Calculated properties

r2SCAN+rVV10 on r2SCAN geometries predicts that a single interstitial Ru atom in a-AlN (charge state +1, averaged over cells) (remark: not checked against measurements; a learned potential made the glass) has a diffusion barrier for 10 Å of travel starting at the global-minimum site of 3.30 eV.
r2SCAN+rVV10 on r2SCAN geometries gives a single interstitial Cs atom in a-Al$_{2}$O$_{3}$ (charge state +1, averaged over cells) (remark: not checked against measurements; a learned potential made the glass; a lower path may be missing) a diffusion barrier for 10 Å of travel starting at the global-minimum site of 6.08 eV.
r2SCAN+rVV10 on r2SCAN geometries gives a single interstitial Mo atom in a-GeSe$_{2}$ (charge state 0, averaged over cells) (remark: not checked against measurements; a learned potential made the glass; an electronic state is unsure; the guest binds to a flaw of the glass in some cells; a lower path may be missing; a saddle is unconfirmed) a diffusion barrier for 10 Å of travel starting at the global-minimum site of 3.32 eV.
DD-PBE0 on r2SCAN geometries gives a single interstitial Na atom in a-TiSi$_{2}$O$_{6}$ (charge state +1, averaged over cells) (remark: not checked against measurements; a learned potential made the glass) a diffusion barrier for 10 Å of travel starting at the global-minimum site of 0.66 eV.